Computed values

gas-phase dissociative electron attachment e⁻ + BH(NHMe)2 → B(NHMe)2 + H⁻; ωB97M-V//ωB97X-D3(BJ) (remark: not checked against measurements); thermochemical threshold at 0 K: 3.89 eV